Computed values

Sc-substituted AlN in the layered hexagonal phase, kept flat, with Sc at 33.3% cation-site occupancy (clamped to the wurtzite phase's (0001) plane at -1% biaxial strain, one quasi-random Al32Sc16N48 cell) was studied in DFT (PBEsol) (remark: not checked against measurements), where its energy relative to the wurtzite film equals 253.0 meV per formula unit.
Sc-substituted GaN in the layered hexagonal phase, kept flat, with Sc at 8.33% cation-site occupancy (clamped to the wurtzite phase's (0001) plane at +1% biaxial strain, one quasi-random Ga44Sc4N48 cell) was studied in DFT-LDA (remark: not checked against measurements), where its energy relative to the wurtzite film equals 458.6 meV per formula unit.
Within r2SCAN meta-GGA, Sc-substituted AlN in the layered hexagonal phase, kept flat, with Sc at 16.7% cation-site occupancy (clamped to the wurtzite phase's (0001) plane at -3% biaxial strain, one quasi-random Al40Sc8N48 cell) (remark: not checked against measurements) is found to have an energy relative to the wurtzite film of 588.9 meV per formula unit.
Within r²SCAN+rVV10, Y-substituted Al0.75Sc0.25N in the layered hexagonal phase, kept flat, with Y at 16.7% cation-site occupancy (clamped to the wurtzite phase's (0001) plane at +2% biaxial strain, one quasi-random Al28Sc12Y8N48 cell) (remark: not checked against measurements) is found to have an energy relative to the wurtzite film of 139.7 meV per formula unit.